Calculated properties

r²SCAN predicts that orthorhombic Sc-Nb-Al compound Sc6NbAl5 (space group Immm) has an elastic constant C44 of 84.7 GPa, an elastic constant C55 of 20.2 GPa and an elastic constant C66 of 80.1 GPa.